When an F atom (bonded to Si of the surface; one of 2 alike) of reacted SF4 (split into F2S (on Ni) and 2 × F (on Si)) on bare (010) surface of NiSi (space group Pnma, b < a and b < c) (surface concentration Γ = 0.89 nm⁻²) is calculated with PBEsol ΔSCF on r²SCAN+rVV10 geometries (remark: not checked against measurements; the thin slab distorts; the surface is metastable, as it has a lower form; other products may be lower), the core-level F 1s binding-energy shift (relative to F bonded to S in gaseous SF4, a mean over 4 such atoms, after adding the adsorbate-free surface's work function) is -4.14 eV.
We ran HSE06 ΔSCF on r²SCAN+rVV10 geometries on an F atom (in F3S; bonded to S; F-S 1.56 Å; one of 2 alike) of reacted SF4 (split into F3S (on O) and F (on Al)) on clean α-Al2O3(0001) (surface concentration Γ = 0.73 nm⁻²) (remark: not checked against measurements; other products may be lower; less sure, as electrons probably drifted into a level that the hole pulls down) and found that its core-level F 1s binding-energy shift (relative to F bonded to S in gaseous SF4, a mean over 4 such atoms) is -0.79 eV.
When a substitutional nitrogen impurity at the oxygen site adjacent to a substitutional fluorine impurity at the oxygen site in tetragonal SnO (charge 0, atom: F with 4 Sn at 2.30 to 2.44 Å, 3 O at 2.57 to 2.64 Å and 1 N at 2.75 Å, part of the defect) is calculated with PBEsol ΔSCF on r²SCAN geometries (remark: such values missed their lab check, which had only other elements), the core-level F 1s binding-energy shift (relative to F on O's site at charge +1) is -0.23 eV.
When an F atom (bonded to Zr of the surface) of reacted hexafluorobutadiene (split into C4F4 (on O and Zr) and 2 × F (on Zr)) on bare m-ZrO2(-111) surface (surface concentration Γ = 0.75 nm⁻²) is calculated with HSE06 ΔSCF on r²SCAN+rVV10 geometries (remark: not checked against measurements; other products may be lower), the core-level F 1s binding-energy shift (relative to F bonded to C in gaseous C4F6, F-C 1.31 Å) is -6.11 eV.
We ran r²SCAN ΔSCF on r²SCAN+rVV10 geometries on an F atom (bonded to Hf of the surface; accepting an H bond from O) of reacted NF3 (split into FNO (with O from the slab, with no bond to the surface) and 2 × F (on Hf)) on hydroxylated m-HfO2(-111) with 2.3 terminal OH, 2.3 bridging OH and 2.3 H2O per nm² (surface concentration Γ = 0.76 nm⁻²) (remark: not checked against measurements; other products may be lower) and found that its core-level F 1s binding-energy shift (relative to F bonded to N in gaseous NF3) is -5.69 eV, its initial-state part of the F 1s shift (relative to F bonded to N in gaseous NF3) is -3.83 eV and its final-state (screening) part of the F 1s shift (relative to F bonded to N in gaseous NF3) is -1.86 eV.
When F on O's site next to a vacancy of O in alpha-quartz GeO2 [P3121] (charge +1, atom: F with 1 Ge at 1.74 Å, part of the defect) is calculated with PBEsol ΔSCF on r²SCAN geometries (remark: such values missed their lab check, which had only other elements), the core-level F 1s binding-energy shift (relative to F on O's site at charge +1) is -1.82 eV.
When an F atom (bonded to Mo; one of 3 alike) of intact adsorbed MoF6 on fluorinated wurtzite ZnO(10-10), with 11.9 F per nm² (coverage 0.75 per nm²) is calculated with r²SCAN ΔSCF on r²SCAN+rVV10 geometries (remark: not checked against measurements; the surface is metastable, as it has a lower form; partly dissociated, with a bond stretched by over 18%; at best metastable, as a reacted form is lower; a bond of the surface opens; less sure, as electrons probably drifted into a level that the hole pulls down), the core-level F 1s binding-energy shift (relative to F bonded to Mo in gaseous MoF6) is -1.48 eV and the final-state (screening) part of the F 1s shift (relative to F bonded to Mo in gaseous MoF6) is -1.25 eV.
We ran RPBE ΔSCF on r²SCAN+rVV10 geometries on an F atom (bonded to Ta of the surface; one of 3 alike) of reacted ClF3 (split into Cl (on Ta) and 3 × F (on Ta)) on distorted, bare (100) slab of cubic TaN (surface concentration Γ = 0.65 nm⁻²) (remark: not checked against measurements; the thin slab distorts; the surface is metastable, as it has a lower form; the slab is probably too thin, so it may be 0.4 eV off; other products may be lower) and found that its core-level F 1s binding-energy shift (relative to F bonded to Cl in gaseous ClF3, a mean over 3 such atoms, after adding the adsorbate-free surface's work function) is -5.58 eV.
We ran HSE06 ΔSCF on r²SCAN+rVV10 geometries on an F atom (in CF2; bonded to C; one of 2 alike) of reacted CF2 (inserted into a surface Si-O bond) on non-crystalline SiO2 carrying 4.1 fluorine atoms per nm² of surface (surface concentration Γ = 0.69 nm⁻²) (remark: not checked against measurements; one small patch, and a learned potential made the glass; the surface is metastable, as it has a lower form; other products may be lower) and found that its core-level F 1s binding-energy shift (relative to F bonded to C in gaseous CF2) is -2.60 eV.
When an F atom (bonded to B) of intact adsorbed BF3 on bare AlN(10-10) (coverage 1.08 per nm²) is calculated with HSE06 ΔSCF on r²SCAN+rVV10 geometries (remark: not checked against measurements; at best metastable, as a reacted form is lower; a bond of the surface opens), the core-level F 1s binding-energy shift (relative to F bonded to B in gaseous BF3) is -3.87 eV.
We ran PBEsol ΔSCF on r²SCAN geometries on F on O's site next to Li on Be's site in wurtzite BeO [P63mc] (charge 0, atom: F with 3 Be at 1.74 to 1.78 Å and 1 Li at 1.85 Å, part of the defect) (remark: such values missed their lab check, which had only other elements) and found that its core-level F 1s binding-energy shift (relative to F on O's site at charge +1) is -0.60 eV.
We ran PBEsol ΔSCF on r²SCAN+rVV10 geometries on an F atom (bonded to Ga and In of the surface) of reacted ClF3 (split into Cl (on As and In), F (on Ga), F (on In) and F (on Ga and In)) on clean In0.5Ga0.5As(110) (surface concentration Γ = 0.69 nm⁻²) (remark: not checked against measurements; the alloy is an ordered stand-in; other products may be lower) and found that its core-level F 1s binding-energy shift (relative to F bonded to Cl in gaseous ClF3, a mean over 3 such atoms) is -4.30 eV.
We ran all-electron r²SCAN ΔSCF on r²SCAN+rVV10 geometries on an F atom (bonded to Br; F-Br 1.83 Å; one of 2 alike) of gaseous bromine trifluoride (BrF3) (molecule in vacuo) and found that its core-level F 1s binding-energy shift (relative to F bonded to H in gaseous HF) is -2.35 eV.
We ran r²SCAN ΔSCF on r²SCAN+rVV10 geometries on an F atom (in C5H4F3O2, which has no bond to the surface; bonded to C; one of 3 alike) of reacted trifluoroacetylacetone (enol) (split into C5H4F3O2 (with no bond to the surface) and H (on N)) on β-Si3N4(0001) with 6.0 NH2 and 6.0 NH per nm² (coverage 0.67 per nm²) (remark: not checked against measurements; other products may be lower) and found that its core-level F 1s binding-energy shift (relative to F bonded to C in gaseous Htfac) is -2.14 eV, its initial-state part of the F 1s shift (relative to F bonded to C in gaseous Htfac) is -1.06 eV and its final-state (screening) part of the F 1s shift (relative to F bonded to C in gaseous Htfac) is -1.08 eV.
We ran HSE06 ΔSCF on r²SCAN geometries on an interstitial fluorine atom adjacent to substitutional sulfur in Ge (at the measured lattice, charge -1, atom: F with 2 Ge at 1.85 to 2.39 Å, part of the defect) (remark: such values missed their lab check, which had only other elements; one k-point can split like atoms by about 0.3 eV) and found that its core-level F 1s binding-energy shift (relative to interstitial F at charge -1) is 1.53 eV.
We ran r²SCAN ΔSCF on r²SCAN+rVV10 geometries on an F atom (bonded to 3 La of the surface) of reacted ClF3 (split into ClF (on La) and 2 × F (on La)) on bare hexagonal La2O3(0001) surface (surface concentration Γ = 0.83 nm⁻²) (remark: not checked against measurements; other products may be lower; a little less sure, as it converged slowly) and found that its core-level F 1s binding-energy shift (relative to F bonded to Cl in gaseous ClF3, a mean over 3 such atoms) is -5.05 eV and its final-state (screening) part of the F 1s shift (relative to F bonded to Cl in gaseous ClF3, a mean over 3 such atoms) is -1.32 eV.
We ran PBEsol ΔSCF on r²SCAN+rVV10 geometries on an F atom (bonded to Cu of the surface) of reacted HF (split into F (on Cu) and H (on O)) on bare Cu2O(111) (coverage 0.81 per nm²) (remark: not checked against measurements; another termination may be more stable; the surface is metastable, as it has a lower form; includes a rearrangement of the slab; other products may be lower) and found that its core-level F 1s binding-energy shift (relative to F bonded to H in gaseous HF) is -6.18 eV.
When an interstitial fluorine atom adjacent to a substitutional hafnium impurity at the indium site in bixbyite In2O3 [No. 206] (charge 0, on the In site with 6 O at 2.13 to 2.23 Å, atom: F with 1 Hf at 2.10 Å, 2 In at 2.21 to 2.27 Å and 6 O at 2.35 to 2.69 Å, part of the defect) is calculated with PBEsol ΔSCF on r²SCAN geometries (remark: such values missed their lab check, which had only other elements), the core-level F 1s binding-energy shift (relative to F on O's site at charge +1) is -1.03 eV.
We ran PBEsol ΔSCF on r²SCAN+rVV10 geometries on an F atom (bonded to Ta) of intact adsorbed TaF5 on clean (110) surface of molybdenum (surface concentration Γ = 0.89 nm⁻²) (remark: not checked against measurements; partly dissociated, with a bond stretched by over 18%) and found that its core-level F 1s binding-energy shift (relative to F bonded to Ta in gaseous TaF5, a mean over 5 such atoms, after adding the adsorbate-free surface's work function) is -3.69 eV.
When an F atom (in C4F3; bonded to C; F-C 1.34 Å) of reacted hexafluorobutadiene (split into 3 × F (on Al and Ru) and C4F3 (on Al and Ru)) on clean RuAl(110) (surface concentration Γ = 1.00 nm⁻²) is calculated with RPBE ΔSCF on r²SCAN+rVV10 geometries (remark: not checked against measurements; other products may be lower), the core-level F 1s binding-energy shift (relative to F bonded to C in gaseous C4F6, F-C 1.35 Å, after adding the adsorbate-free surface's work function) is -2.72 eV.
When an F atom (in F4Mo; bonded to Mo, and to Ga of the surface) of the adsorbed product of the step O-H* + O-MoF5* → (O)2MoF4* + HF (earlier: MoF6 binds at O-H and loses F as HF) on non-crystalline InGaZnO4 carrying 6.9 OH per nm² of surface (surface concentration Γ = 0.86 nm⁻²) is calculated with r²SCAN ΔSCF on r²SCAN+rVV10 geometries (remark: not checked against measurements; one small patch, and a learned potential made the glass; the surface is metastable, as it has a lower form; the product may have lower forms), the core-level F 1s binding-energy shift (relative to F bonded to Mo in gaseous MoF6) is -2.80 eV, the initial-state part of the F 1s shift (relative to F bonded to Mo in gaseous MoF6) is -1.98 eV and the final-state (screening) part of the F 1s shift (relative to F bonded to Mo in gaseous MoF6) is -0.82 eV.
We ran PBEsol ΔSCF on r²SCAN+rVV10 geometries on an F atom (in CF; bonded to C) of reacted CF2 (split into CF (on W) and F (on W)) on clean (110) surface of tungsten (surface concentration Γ = 0.88 nm⁻²) (remark: not checked against measurements; other products may be lower) and found that its core-level F 1s binding-energy shift (relative to F bonded to C in gaseous CF2, after adding the adsorbate-free surface's work function) is -5.39 eV.
When an F atom (bonded to Ti, and to Ru of the surface; one of 2 alike) of intact adsorbed TiF4 on O(2×2)/Ru(0001) surface with hcp-site O at 1/4 ML coverage (surface concentration Γ = 0.99 nm⁻²) is calculated with r²SCAN ΔSCF on r²SCAN+rVV10 geometries (remark: not checked against measurements; a bond of the surface opens), the core-level F 1s binding-energy shift (relative to F bonded to Ti in gaseous TiF4, after adding the adsorbate-free surface's work function) is -3.86 eV, the initial-state part of the F 1s shift (relative to F bonded to Ti in gaseous TiF4, after adding the adsorbate-free surface's work function) is -0.94 eV and the final-state (screening) part of the F 1s shift (relative to F bonded to Ti in gaseous TiF4, after adding the adsorbate-free surface's work function) is -2.92 eV.
We ran HSE06 ΔSCF on r²SCAN+rVV10 geometries on an F atom (bonded to 3 Y of the surface) of reacted MoF6 (split into F5Mo (on O and Y) and F (on Y)) on pristine bixbyite-type Y2O3(111) (surface concentration Γ = 0.52 nm⁻²) (remark: not checked against measurements; other products may be lower) and found that its core-level F 1s binding-energy shift (relative to F bonded to Mo in gaseous MoF6) is -4.60 eV.
We ran r²SCAN ΔSCF on r²SCAN+rVV10 geometries on an F atom (in C5HF6O2; bonded to C; one of 6 alike) of reacted hexafluoroacetylacetone (enol) (split into C5HF6O2 (on Mg) and H (on O)) on clean MgO(100) (surface concentration Γ = 0.71 nm⁻²) (remark: not checked against measurements; other products may be lower) and found that its core-level F 1s binding-energy shift (relative to F bonded to C in gaseous Hhfac, a mean over 6 such atoms) is -1.46 eV, its initial-state part of the F 1s shift (relative to F bonded to C in gaseous Hhfac, a mean over 6 such atoms) is -0.33 eV and its final-state (screening) part of the F 1s shift (relative to F bonded to C in gaseous Hhfac, a mean over 6 such atoms) is -1.13 eV.
When an F atom (bonded to W; one of 6 alike) of intact adsorbed WF6 on non-crystalline Si2N2O with 1.7 NH2, 3.4 OH and 3.4 NH terminations per nm² (surface concentration Γ = 0.85 nm⁻²) is calculated with HSE06 ΔSCF on r²SCAN+rVV10 geometries (remark: not checked against measurements; one small patch, and a learned potential made the glass; the surface is metastable, as it has a lower form; a bond of the surface opens; less sure, as electrons probably drifted into a level that the hole pulls down), the core-level F 1s binding-energy shift (relative to F bonded to W in gaseous WF6) is -3.86 eV.
We ran RPBE ΔSCF on r²SCAN+rVV10 geometries on an F atom (bonded to 2 Cu of the surface) of intact adsorbed IF5 on clean (111) surface of copper (surface concentration Γ = 1.14 nm⁻²) (remark: not checked against measurements; partly dissociated, with a bond stretched by over 18%) and found that its core-level F 1s binding-energy shift (relative to F bonded to I in gaseous IF5, a mean over 5 such atoms, after adding the adsorbate-free surface's work function) is -5.22 eV.
When an F atom (bonded to N; one of 3 alike) of intact adsorbed NF3 on clean (0001) surface of cobalt (surface concentration Γ = 1.19 nm⁻²) is calculated with RPBE ΔSCF on r²SCAN+rVV10 geometries (remark: not checked against measurements; at best metastable, as a reacted form is lower), the core-level F 1s binding-energy shift (relative to F bonded to N in gaseous NF3, after adding the adsorbate-free surface's work function) is -4.06 eV.
We ran HSE06 ΔSCF on r²SCAN geometries on an interstitial fluorine atom adjacent to a substitutional scandium impurity at the gallium site in GaN (charge -1, atom: F with 1 Sc at 1.97 Å, 2 Ga at 2.01 Å and 6 N at 2.32 to 2.47 Å, part of the defect) (remark: such values missed their lab check, which had only other elements) and found that its core-level F 1s binding-energy shift (relative to F on N's site at charge +2) is -3.44 eV.
We ran r²SCAN ΔSCF on r²SCAN+rVV10 geometries on an F atom (bonded to 3 Ta of the surface; one of 2 alike) of reacted NF3 (split into N (on Ta) and 3 × F (on Ta)) on clean (110) surface of tantalum (surface concentration Γ = 0.81 nm⁻²) (remark: not checked against measurements; other products may be lower) and found that its core-level F 1s binding-energy shift (relative to F bonded to N in gaseous NF3, after adding the adsorbate-free surface's work function) is -4.21 eV, its initial-state part of the F 1s shift (relative to F bonded to N in gaseous NF3, after adding the adsorbate-free surface's work function) is -0.62 eV and its final-state (screening) part of the F 1s shift (relative to F bonded to N in gaseous NF3, after adding the adsorbate-free surface's work function) is -3.59 eV.
When an F atom (in F5W; bonded to W; F-W 1.88 Å) of the adsorbed product of the step S-H* + WF6 → S-WF5* + HF on zinc-blende ZnS(110), with one H2S for each top Zn, a third of them split into SH and H (coverage 0.82 per nm²) is calculated with r²SCAN ΔSCF on r²SCAN+rVV10 geometries (remark: not checked against measurements; the surface is metastable, as it has a lower form; the product may have lower forms; less sure, as electrons probably drifted into a level that the hole pulls down), the core-level F 1s binding-energy shift (relative to F bonded to W in gaseous WF6) is -4.25 eV and the final-state (screening) part of the F 1s shift (relative to F bonded to W in gaseous WF6) is -1.96 eV.